Computed values

[HSE] Na2TiO2S in Cmcm: calculated VBM–CBM gap = 3.6 eV
[HSE] thallium calcium fluoride TlCaF5 in C2/c: calculated VBM–CBM gap = 5.2 eV
[DD-r²SCANH with spin-orbit coupling] tungsten sulfide WS2 in P-62c: calculated VBM–CBM gap = 1.8 eV [observed: WS2 (phase not stated): band gap 1.4 eV (indirect, multilayer)]
[r²SCAN+U] copper cadmium oxide Cu3CdO4 in Pm-3n: calculated VBM–CBM gap = 0.9 eV